* Cs$_{2}$Gd$_{6}$N$_{2}$Te$_{7}$ (C2/m, no. 12): r²SCAN+rVV10 shifted to the HSE06 gap computed absorption edge offset above E$_{g}$ 0.08 eV, lowest photon energy with direct absorption coefficient α$_{dir}$ ≥ 10 μm⁻¹ 2.74 eV, α$_{direct}$ at λ = 589 nm 4.9 per μm, limiting efficiency of a 0.5-micrometre-thick solar cell based on the direct absorption spectrum 27.9 %
* zinc diphosphide (ZnP$_{2}$) (Pna2$_{1}$, no. 33): r²SCAN shifted to the HSE06 gap computed absorption edge offset above E$_{g}$ 0.50 eV, lowest photon energy with direct absorption coefficient α$_{dir}$ ≥ 10 μm⁻¹ 3.02 eV, α$_{direct}$ at λ = 589 nm 0.00 per μm, limiting efficiency of a 0.5-micrometre-thick solar cell based on the direct absorption spectrum 7.6 %
* BaIrF6 (R-3): r²SCAN shifted to the HSE06 gap computed absorption edge offset above E$_{g}$ 0.14 eV, lowest photon energy with direct absorption coefficient α$_{dir}$ ≥ 10 μm⁻¹ 2.22 eV, α$_{direct}$ at λ = 589 nm 0.00 per μm, limiting efficiency of a 0.5-micrometre-thick solar cell based on the direct absorption spectrum 3.9 %
* Li$_{5}$Ni$_{4}$FeO$_{10}$ (C2/m, no. 12): r²SCAN+U shifted to the HSE06 gap computed absorption edge offset above E$_{g}$ 0.46 eV, lowest photon energy with direct absorption coefficient α$_{dir}$ ≥ 10 μm⁻¹ 2.60 eV, α$_{direct}$ at λ = 589 nm 0.00 per μm, limiting efficiency of a 0.5-micrometre-thick solar cell based on the direct absorption spectrum 11.4 %
* Cs$_{2}$PbCo$_{3}$F$_{12}$ (P$\bar{1}$, no. 2): r²SCAN+U shifted to the HSE06 gap computed absorption edge offset above E$_{g}$ 0.04 eV, lowest photon energy with direct absorption coefficient α$_{dir}$ ≥ 10 μm⁻¹ 4.56 eV, α$_{direct}$ at λ = 589 nm 0.52 per μm, limiting efficiency of a 0.5-micrometre-thick solar cell based on the direct absorption spectrum 19.7 %
* Ag$_{2}$InAsS$_{4}$ (P1, no. 1): r²SCAN shifted to the HSE06 gap computed absorption edge offset above E$_{g}$ 0.12 eV, lowest photon energy with direct absorption coefficient α$_{dir}$ ≥ 10 μm⁻¹ 2.49 eV, α$_{direct}$ at λ = 589 nm 5.2 per μm, limiting efficiency of a 0.5-micrometre-thick solar cell based on the direct absorption spectrum 27.0 %
* Sr2AgWO6 (C2/m): r²SCAN shifted to the HSE06 gap computed absorption edge offset above E$_{g}$ 0.12 eV, lowest photon energy with direct absorption coefficient α$_{dir}$ ≥ 10 μm⁻¹ 2.01 eV, limiting efficiency of a 0.5-micrometre-thick solar cell based on the direct absorption spectrum 20.9 %
* Na$_{2}$BaPuBr$_{8}$ (P2/m, no. 10): r²SCAN+rVV10 shifted to the HSE06 gap computed absorption edge offset above E$_{g}$ 0.32 eV, lowest photon energy with direct absorption coefficient α$_{dir}$ ≥ 10 μm⁻¹ 3.94 eV, α$_{direct}$ at λ = 589 nm 3.1 per μm, limiting efficiency of a 0.5-micrometre-thick solar cell based on the direct absorption spectrum 20.4 %
* Sr2TiMoO6 (C2/m, #12): r²SCAN+U shifted to the HSE06 gap computed absorption edge offset above E$_{g}$ 0.48 eV, lowest photon energy with direct absorption coefficient α$_{dir}$ ≥ 10 μm⁻¹ 2.53 eV, α$_{direct}$ at λ = 589 nm 1.2 per μm, limiting efficiency of a 0.5-micrometre-thick solar cell based on the direct absorption spectrum 9.5 %
* Ag$_{2}$Ni(BO$_{3}$)$_{2}$ (C2/m, no. 12): r²SCAN+U shifted to the HSE06 gap computed absorption edge offset above E$_{g}$ 0.34 eV, lowest photon energy with direct absorption coefficient α$_{dir}$ ≥ 10 μm⁻¹ 1.69 eV, limiting efficiency of a 0.5-micrometre-thick solar cell based on the direct absorption spectrum 23.3 %
* TlTiSn$_{2}$Cl$_{8}$ (P$\bar{1}$, no. 2): r²SCAN+U+rVV10 shifted to the HSE06 gap computed absorption edge offset above E$_{g}$ 0.81 eV, lowest photon energy with direct absorption coefficient α$_{dir}$ ≥ 10 μm⁻¹ 4.34 eV, α$_{direct}$ at λ = 589 nm 0.00 per μm, limiting efficiency of a 0.5-micrometre-thick solar cell based on the direct absorption spectrum 3.0 %
* α-Tl2TeO3 (Pban): r²SCAN+rVV10 shifted to the HSE06 gap computed absorption edge offset above E$_{g}$ 0.26 eV, lowest photon energy with direct absorption coefficient α$_{dir}$ ≥ 10 μm⁻¹ 3.53 eV, α$_{direct}$ at λ = 589 nm 0.00 per μm, limiting efficiency of a 0.5-micrometre-thick solar cell based on the direct absorption spectrum 7.8 %
* Cs3US4 (P2/c, #13): r²SCAN+rVV10 shifted to the HSE06 gap computed absorption edge offset above E$_{g}$ 0.47 eV, lowest photon energy with direct absorption coefficient α$_{dir}$ ≥ 10 μm⁻¹ 3.23 eV, α$_{direct}$ at λ = 589 nm 0.00 per μm, limiting efficiency of a 0.5-micrometre-thick solar cell based on the direct absorption spectrum 6.1 %
* Na$_{3}$Ag$_{2}$HP$_{4}$O$_{14}$ (P$\bar{1}$, no. 2): r²SCAN shifted to the HSE06 gap computed absorption edge offset above E$_{g}$ 0.02 eV, lowest photon energy with direct absorption coefficient α$_{dir}$ ≥ 10 μm⁻¹ 2.42 eV, α$_{direct}$ at λ = 589 nm 0.00 per μm, limiting efficiency of a 0.5-micrometre-thick solar cell based on the direct absorption spectrum 9.0 %
* RbKUS$_{4}$ (Cmcm, no. 63): r²SCAN shifted to the HSE06 gap + spin-orbit coupling computed absorption edge offset above E$_{g}$ 0.18 eV, lowest photon energy with direct absorption coefficient α$_{dir}$ ≥ 10 μm⁻¹ 1.39 eV, α$_{direct}$ at λ = 589 nm 11 per μm, limiting efficiency of a 0.5-micrometre-thick solar cell based on the direct absorption spectrum 27.4 %
* Ba$_{2}$Mg$_{2}$Bi$_{3}$ (C2/m, no. 12): r²SCAN+rVV10 shifted to the HSE06 gap computed absorption edge offset above E$_{g}$ 0.41 eV, lowest photon energy with direct absorption coefficient α$_{dir}$ ≥ 10 μm⁻¹ 1.35 eV, α$_{direct}$ at λ = 589 nm 17 per μm, limiting efficiency of a 0.5-micrometre-thick solar cell based on the direct absorption spectrum 9.6 %